{"formula": "Ru(0001)-p(2×2)-O (θ = 1/4, hcp sites)", "case": "Si atom (bonded to 2 H and 2 Cl) of intact adsorbed SiH2Cl2, adsorbed at an areal density of 0.99/nm²", "xc": "RPBE ΔSCF on r²SCAN+rVV10 geometries", "remark": "its lab check passed, but had no case like this; at best metastable, as a reacted form is lower", "EB(Si 2p3/2) (EF = 0, calibrated to one experimental line) [eV]": 101.88}
{"formula": "bare Ir(111)", "case": "Si atom (bonded to 2 N and 2 C) of intact adsorbed SiMe2(NMe2)2, coverage 0.98 per nm²", "xc": "r²SCAN ΔSCF on r²SCAN+rVV10 geometries", "remark": "its lab check passed, but had no case like this; the hole is probably overscreened in this small cell", "EB(Si 2p3/2) (EF = 0, calibrated to one experimental line) [eV]": 101.79}
{"formula": "Si0.5Ge0.5(100)(2×1) surface with one chlorine atom bonded to each end of every dimer", "case": "surface Si atom (bonded to Cl, Si and 2 Ge; 2.1 Å below the surface's top heavy atom; one of 2 alike)", "xc": "PBEsol ΔSCF on r²SCAN+rVV10 geometries", "remark": "one random arrangement of the alloy", "EB(Si 2p3/2) (E_vac = 0, calibrated to one experimental line) [eV]": 106.05, "silicon 2p3/2 core-electron binding energy shift (ΔCEBE) from the same level in the substrate [eV]": 0.69}
{"formula": "CH3-terminated α-cristobalite SiO2(101) (4.9 Si-CH3/nm²)", "case": "surface Si atom (bonded to 3 O, and to F of the adsorbate; 2.3 Å below the adsorbate-free surface's top heavy atom) beside reacted ClF3 (split into ClF (with no bond to the surface), CH3F (with CH3 from the slab, with no bond to the surface) and F (on Si)), adsorbed at an areal density of 0.61/nm²", "xc": "HSE06 ΔSCF on r²SCAN+rVV10 geometries", "remark": "its lab check passed, but had no case like this; other products may be lower", "Si 2p3/2 XPS peak position on a binding-energy scale zeroed at the adsorbate-free surface's vacuum level and calibrated with one measured line [eV]": 108.27, "silicon 2p3/2 core-electron binding energy shift (ΔCEBE) from the same level in the substrate [eV]": 0.81}
{"formula": "clean Si-Co-Si trilayer-terminated CoSi2(111)", "case": "surface Si atom (bonded to 3 Co, and to N of the adsorbate; 0.1 Å above the adsorbate-free surface's top heavy atom) beside intact adsorbed ZrCp(NMe2)3, adsorbed at an areal density of 0.91/nm²", "xc": "PBEsol ΔSCF on r²SCAN+rVV10 geometries", "remark": "its lab check passed, but had no case like this", "EB(Si 2p3/2) (EF = 0, calibrated to one experimental line) [eV]": 99.55, "silicon 2p3/2 core-electron binding energy shift (ΔCEBE) from the same level in the substrate [eV]": -0.03}
{"formula": "amorphous Al2O3 with a surface OH density of 7.2 nm⁻²", "case": "Si atom (bonded to N and 3 C) of intact adsorbed trimethyl(pyrrolidino)silane, adsorbed at an areal density of 0.90/nm²", "xc": "PBEsol ΔSCF on r²SCAN+rVV10 geometries", "remark": "its lab check passed, but had no case like this; one small patch, and a learned potential made the glass; the surface is metastable, as it has a lower form; a bond of the surface opens", "Si 2p3/2 XPS peak position on a binding-energy scale zeroed at the adsorbate-free surface's vacuum level and calibrated with one measured line [eV]": 106.36}
{"formula": "Si(111), with one F on each top Si atom", "case": "surface Si atom (bonded to 4 Si; 2.4 Å below the surface's top heavy atom; one of 9 alike)", "xc": "HSE06 ΔSCF on r²SCAN+rVV10 geometries", "remark": "an idealized termination", "EB(Si 2p3/2) (E_vac = 0, calibrated to one experimental line) [eV]": 105.90, "silicon 2p3/2 core-electron binding energy shift (ΔCEBE) from the same level in the substrate [eV]": -0.28}
{"formula": "amorphous Si2N2O with 1.7 NH2, 3.4 OH and 3.4 NH per nm²", "case": "surface Si atom (bonded to O and 3 N; 2.1 Å below the surface's top heavy atom)", "xc": "HSE06 ΔSCF on r²SCAN+rVV10 geometries", "remark": "its lab check passed, but had no case like this; one small patch, and a learned potential made the glass; the surface is metastable, as it has a lower form", "EB(Si 2p3/2) (E_vac = 0, calibrated to one experimental line) [eV]": 107.19, "silicon 2p3/2 core-electron binding energy shift (ΔCEBE) from the same level in the substrate [eV]": 0.49}
{"formula": "hydroxylated monoclinic HfO2(-111), with 2.3 terminal OH and 2.3 bridging OH per nm²", "case": "Si atom (bonded to N and 3 C) of intact adsorbed SiMe3(NMe2), coverage 0.76 per nm²", "xc": "r²SCAN ΔSCF on r²SCAN+rVV10 geometries", "remark": "its lab check passed, but had no case like this", "Si 2p3/2 XPS peak position on a binding-energy scale zeroed at the adsorbate-free surface's vacuum level and calibrated with one measured line [eV]": 105.92}
{"formula": "gaseous tris(tert-butoxy)(hydroxy)silane (Si(OH)(OtBu)3)", "case": "Si atom (bonded to 4 O), isolated molecule", "xc": "HSE06 ΔSCF on r²SCAN+rVV10 geometries", "EB(Si 2p3/2) (E_vac = 0, calibrated to one experimental line) [eV]": 107.54, "shift in Si 2p3/2 core ionisation energy relative to silicon attached to 4 H in SiH4 gas [eV]": 0.44}
{"formula": "Mo(110) surface with a 1/2 ML (2×1) oxygen overlayer in threefold sites", "case": "Si atom (bonded to 4 F, and to O of the surface) of intact adsorbed SiF4, adsorbed at an areal density of 0.89/nm²", "xc": "PBEsol ΔSCF on r²SCAN+rVV10 geometries", "remark": "its lab check passed, but had no case like this; partly dissociated, with a bond stretched by over 18%; at best metastable, as a reacted form is lower", "EB(Si 2p3/2) (EF = 0, calibrated to one experimental line) [eV]": 103.11}
{"formula": "bare (010) surface of NiSi (space group Pnma, b < a and b < c)", "case": "Si atom (bonded to 2 H and N, and to Ni of the surface) of intact adsorbed trisilylamine, adsorbed at an areal density of 0.89/nm²", "xc": "PBEsol ΔSCF on r²SCAN+rVV10 geometries", "remark": "its lab check passed, but had no case like this; the thin slab distorts; the surface is metastable, as it has a lower form; partly dissociated, with a bond stretched by over 18%; at best metastable, as a reacted form is lower", "EB(Si 2p3/2) (EF = 0, calibrated to one experimental line) [eV]": 100.65, "silicon 2p3/2 core-electron binding energy shift (ΔCEBE) from the same level in the substrate [eV]": 0.88}